DFT results

crystal & system & functional & remark & result \\
\hline
elementary step CH3CCHC* + * → CH2CCHC* + H* on Ni2Al3(10-11) with Al termination & - & harmonic transition-state theory on r2SCAN+rVV10//rev-vdW-DF2 & the same calculation in rev-vdW-DF2 missed its lab check on barriers & log10(kf/s⁻¹) at 200 °C 1.7; log10(kf/s⁻¹) at 300 °C 3.5; log10(kf/s⁻¹) at 400 °C 4.8; log10 of the site-normalized backward rate constant in s⁻¹ at unit coverages, 300 °C 4.5 \\
the reaction Si3H8* + F* → SiH3SiH2SiH2* + HF* on Ru/Si-terminated CsCl-type RuSi(110) precovered with 12.3 F per nm² & 0.97 nm² cell & harmonic transition-state theory on optB88-vdW//rev-vdW-DF2 & the same calculation in rev-vdW-DF2 missed its lab check on clean surfaces' barriers; the surface itself rearranges; the layer rearranges into a lower form than its reference; an adsorbed state may be short-lived; it may split as it lands; the layer has a lower arrangement that the search missed; the barrier may be too high, as the path starts above the reactants' lowest state; may include a further rebuilding of the surface & log10(kf/s⁻¹) at 200 °C, per site at unit coverages -14.0; log10(kf/s⁻¹) at 300 °C, per site at unit coverages -9.6; log10(kf/s⁻¹) at 400 °C, per site at unit coverages -6.5 \\
CH3* dissociating to CH2* + H* on Al/Cu-terminated θ-CuAl2(101) & - & harmonic transition-state theory on rev-vdW-DF2 & this method missed its lab check on barriers & log10(kf/s⁻¹) at 200 °C -0.9; log10(kf/s⁻¹) at 300 °C 1.4; log10(kf/s⁻¹) at 400 °C 3.0; log10 of the site-normalized backward rate constant in s⁻¹ at unit coverages, 300 °C 6.4 \\
reaction Ru(chd)(CO)3* + O* → Ru(CO)3* + cyclo[CH(O)CH2CH2CHCHCH]* on Ru(10-11) & chd: 1,3-cyclohexadiene & harmonic transition-state theory on optB88-vdW//rev-vdW-DF2 & the same calculation in rev-vdW-DF2 missed its lab check on barriers; only an estimate, as no saddle converged & log10(kf/s⁻¹) at 200 °C, per site at unit coverages -8.7; log10(kf/s⁻¹) at 300 °C, per site at unit coverages -4.9; log10(kf/s⁻¹) at 400 °C, per site at unit coverages -2.2 \\
elementary step CH3CH(CH3)NCH2* + * → CH3CH(CH3)NCH* + H* on NiAl(100) with Al termination & - & harmonic transition-state theory on r2SCAN+rVV10//rev-vdW-DF2 & the same calculation in rev-vdW-DF2 missed its lab check on barriers & log10(kf/s⁻¹) at 200 °C 7.3; log10(kf/s⁻¹) at 300 °C 8.4; log10(kf/s⁻¹) at 400 °C 9.1; log10 of the site-normalized backward rate constant in s⁻¹ at unit coverages, 300 °C 4.4; log10 of the reactive uptake coefficient per gas-surface collision at T = 300 °C 0.0 \\
the reaction CoCl2* + Si* → CoCl* + SiCl* on Si-terminated CoSi2(111) precovered with 16.1 Si per nm² & 1.12 nm² cell & harmonic transition-state theory on r2SCAN+rVV10//rev-vdW-DF2 & the same calculation in rev-vdW-DF2 missed its lab check on clean surfaces' barriers; it may split as it lands; the barrier may be too low, as DFT didn't follow the whole path; DFT didn't follow the whole path & log10(kf/s⁻¹) at 200 °C, per site at unit coverages 7.5; log10(kf/s⁻¹) at 300 °C, per site at unit coverages 8.5; log10(kf/s⁻¹) at 400 °C, per site at unit coverages 9.1 \\
reaction Ir(MeCp)(cod)* → Ir(MeCp)* + cod* on Ir(211) precovered with 7.7 CO per nm² & 1.82 nm² cell, cod: 1,5-cyclooctadiene & harmonic transition-state theory on r2SCAN+rVV10//rev-vdW-DF2 & the same calculation in rev-vdW-DF2 missed its lab check on clean surfaces' barriers; a lower path may have been missed; DFT didn't follow the whole path; may be too fast, as any rise to the separated fragments isn't counted & log10(kf/s⁻¹) at 200 °C -0.8; log10(kf/s⁻¹) at 300 °C 1.6; log10(kf/s⁻¹) at 400 °C 3.2; log10 of the reactive sticking coefficient at 300 °C, neglecting site blocking by the layer -1.4 \\
dissociation of adsorbed HBr into Br* and H* on Mo(321) at a Br precoverage of 7.2 nm⁻² & slab cell with a surface area of 1.11 nm² & harmonic transition-state theory on RPBE//rev-vdW-DF2 & the saddle is mainly another motion than the bond's breaking; the reactant is unbound in this method, so this means little & log10(kf/s⁻¹) at 200 °C 11.7; log10(kf/s⁻¹) at 300 °C 12.0; log10(kf/s⁻¹) at 400 °C 12.1 \\